## RuCl2(CO)3 on C2H5-precovered Ru(0001) (3.9 C2H5/nm²), 1.02 nm² cell
r2SCAN+rVV10//rev-vdW-DF2 results
remark: the same calculation in rev-vdW-DF2 missed its lab check on clean surfaces
adsorption energy, with more negative values meaning stronger binding: -4.74 eV